Computed values

compound; symmetry; functional; result
orthorhombic Fe2OBr2; Fddd; HSE06 hybrid DFT; computed direct gap E_g^dir 3.21 eV
triclinic BaV13O18; P1; HSE06 hybrid DFT; computed direct gap E_g^dir 1.56 eV
hexagonal NaNbO2; P63/mmc; HSE06 hybrid DFT; "computed direct gap E_g^dir 2.41 eV; bandgap calculated with spin–orbit coupling (SOC) 2.26 eV"
hexagonal C6O3N6; P63/m; HSE06 hybrid DFT; "computed direct gap E_g^dir 3.56 eV; bandgap calculated with spin–orbit coupling (SOC) 3.55 eV"
trigonal KCdPuCl6; P-31c; HSE06 hybrid DFT; computed direct gap E_g^dir 3.71 eV
Na2GeO3; Cmc21; HSE06 hybrid DFT; "computed direct gap E_g^dir 5.16 eV; bandgap calculated with spin–orbit coupling (SOC) 4.92 eV"
rhombohedral In2AlVO6; R3; r2SCAN+U; computed direct gap E_g^dir 1.54 eV
triclinic C24H38N2O4; P-1; HSE06 hybrid DFT; "computed direct gap E_g^dir 3.87 eV; bandgap calculated with spin–orbit coupling (SOC) 3.87 eV"
AgAuF6; R-3; HSE06 hybrid DFT; "computed direct gap E_g^dir 1.73 eV; bandgap calculated with spin–orbit coupling (SOC) 1.39 eV; computed smallest same-k valence-to-conduction gap with SOC 1.74 eV"
trigonal RbLiHgF6; P312; r2SCAN meta-GGA; "computed direct gap E_g^dir 1.82 eV; bandgap calculated with spin–orbit coupling (SOC) 1.07 eV"
orthorhombic digold sulfide; Cmcm; r2SCAN meta-GGA; "computed direct gap E_g^dir 0.69 eV; bandgap calculated with spin–orbit coupling (SOC) 0.41 eV"
AgAuP3; C2/m; HSE06 hybrid DFT; "computed direct gap E_g^dir 1.44 eV; bandgap calculated with spin–orbit coupling (SOC) 0.55 eV; computed smallest same-k valence-to-conduction gap with SOC 1.37 eV"
tetragonal TBCCO-2201; -; HSE06 hybrid DFT; computed direct gap E_g^dir 1.32 eV
monoclinic Tl2Cu2SnBr6; C2/m; HSE06 hybrid DFT; "computed direct gap E_g^dir 2.56 eV; bandgap calculated with spin–orbit coupling (SOC) 2.41 eV; computed smallest same-k valence-to-conduction gap with SOC 2.50 eV"
triclinic (P3N5H5Cl4)(P2O2NCl4); P-1; HSE06 hybrid DFT; "computed direct gap E_g^dir 5.56 eV; bandgap calculated with spin–orbit coupling (SOC) 5.54 eV"
K4PdAs2S8; P-1; HSE06 hybrid DFT; "computed direct gap E_g^dir 2.74 eV; bandgap calculated with spin–orbit coupling (SOC) 2.74 eV"